crystal; case; theory; remark; result
bare TiN(100); "tricarbonyl(cycloheptatriene)molybdenum adsorbed on a full inhibitor layer of bis(dimethylamino)dimethylsilane (bound by SiMe2(NMe2)2 → SiC4H12N* + C2H6N*; 1.1 per nm²), less one molecule per cell,, 1.78 nm² cell, gas at 10 Pa"; transition-state theory on optB88-vdW//r2SCAN+rVV10; "not checked against measurements; with estimated vibrations"; log10(θ) at adsorption-desorption equilibrium for the intact molecule, 250 °C, reactions ignored 0.0
Ru (0001), bare; "reaction [C4H9S]* + Ta(NtBu)(NMe2)3 → NMe2* + [C4H9S]Ta(NtBu)(NMe2)2 (Ta(NtBu)(NMe2)3 = (tert-butylimido)tris(dimethylamido)tantalum) at a full inhibitor layer of butanethiol (bound by BuSH → C4H9S* + ½ H2; 5.7 per nm²), less one molecule per cell,, slab cell with a surface area of 1.57 nm²"; optB88-vdW//r2SCAN+rVV10; "not checked against measurements; from a constrained structure, not a true saddle"; "transition-state energy relative to the separated reactants 4.26 eV; ΔE‡ (from the adsorbed state) 5.29 eV"
methylated amorphous SiO2 (a model of SiOCH), with 2.8 Si-CH3 and 1.4 OH per nm²; reaction O-H* + Mn(iPr-amd)2 → O-Mn(iPr-amd)* + HiPr-amd (Mn(iPr-amd)2 = bis(N,N'-diisopropylacetamidinato)manganese), 1.45 nm² cell, gas at 10 Pa; transition-state theory on HSE06-D3(BJ)//r2SCAN+rVV10; "r2SCAN+rVV10 missed its lab check on sticking probabilities; an upper limit; no saddle was found; one patch of a glass that a learned potential made; the slab may have a lower form"; log10 γ (γ = reaction probability per collision) at 250 °C 0.0
Cu (111), bare; "bis(2,4-dimethylpentadienyl)ruthenium adsorbed on a full inhibitor layer of butanethiol (bound by BuSH → C4H9S* + ½ H2; 6.1 per nm²), less one molecule per cell,, surface cell area 1.48 nm², p = 10 Pa"; transition-state theory on r2SCAN+rVV10; "not checked against measurements; with estimated vibrations"; log10(θ) at adsorption-desorption equilibrium for the intact molecule, 250 °C, reactions ignored -9.9
a-HfO2 with an OH site density of 6.7 sites/nm²; "reaction Hf(NMe2)4 → HfC8H24N4(H)* (in which the surface's O-H bond parts, with what it took from the surface in brackets; Hf(NMe2)4 = tetrakis(dimethylamido)hafnium) at a full inhibitor layer of 1-hexyne (bound by BuCCH + OH* → C6H9* + H2O; 5.0 per nm²), slab cell with a surface area of 1.19 nm²"; HSE06-D3(BJ)//r2SCAN+rVV10; "not checked against measurements; a higher saddle may lie on the way; an unconfirmed saddle; one patch of a glass that a learned potential made; the inhibitors move aside, over an unknown barrier"; "transition-state energy relative to the separated reactants 2.22 eV; ΔE‡ (from the adsorbed state) 3.00 eV"
Mo(110), with half a layer of O in threefold hollows (2×1); "reaction MoCl5 → MoCl4* + Cl* at a full inhibitor layer of (dimethylamino)trimethylsilane (bound by SiMe3(NMe2) → SiC3H9* + C2H6N*; 1.1 per nm²), less one molecule per cell,, 1.82 nm² cell"; optB88-vdW//r2SCAN+rVV10; "not checked against measurements; other bonds change too"; reaction energy from the separated reactants to the adsorbed products -3.85 eV
amorphous Al2O3 with 7.2 OH per nm²; "MoO2Cl2 adsorbed on a full inhibitor layer of (dimethylamino)dimethyl(octyl)silane (bound by SiMe2(nOct)(NMe2) + H* → SiC10H23* + C2H7N; 2.7 per nm²), less one molecule per cell,, 1.11 nm² cell"; transition-state theory on r2SCAN+rVV10; "not checked against measurements; it binds more strongly between the inhibitors; one patch of a glass that a learned potential made; rates may be too high at low temperature; the slab has a lower form; with estimated vibrations"; log10 of the rate constant for non-dissociative desorption in s⁻¹ at 250 °C 12.8